{"compound": "CaSr", "space_group": "P4/mmm", "method": "PBEsol", "remark": "without LO-TO splitting", "highest-frequency Γ mode without LO–TO splitting [cm^-1]": 143}